Calculated properties

1. Pt5SSe4Te5 (P3m1): optB88-vdW electronic DOS in a window of about ±0.4 eV centered on the Fermi energy 0.385 states/eV per atom
2. ScCu5Ga7 (No. 5), neutral C interstitial, 26 atoms/cell: hybrid DFT (HSE06) electronic DOS in a window of about ±0.4 eV centered on the Fermi energy 0.215 states/eV per atom
3. Y3Sb2Se (No. 164): TM electronic DOS in a window of about ±0.4 eV centered on the Fermi energy 0.310 states/eV per atom
4. HfNiP (No. 62), neutral P vacancy, 24 atoms/cell: r2SCAN+rVV10 electronic DOS in a window of about ±0.4 eV centered on the Fermi energy 0.476 states/eV per atom
5. CaY2Cu (No. 123): r2SCAN+SOC electronic DOS in a window of about ±0.4 eV centered on the Fermi energy 1.027 states/eV per atom
6. Ca5Cu2In (No. 69), neutral In vacancy, 32 atoms/cell: HSE12s electronic DOS in a window of about ±0.4 eV centered on the Fermi energy 0.568 states/eV per atom
7. Cr2WMoC4 (No. 25), neutral Cr vacancy (site 1 of 2), 32 atoms/cell: r2SCAN+rVV10 electronic DOS in a window of about ±0.4 eV centered on the Fermi energy 0.341 states/eV per atom
8. Zr5TaRu8Ga2 (No. 10): hybrid DFT (HSE06) electronic DOS in a window of about ±0.4 eV centered on the Fermi energy 0.220 states/eV per atom